Simulation summary

Crystal, Space group, Functional, Elastic Debye temperature [K]
InNiY, P6₃/mmc, PET-OMat-S (machine-learned potential), 221.3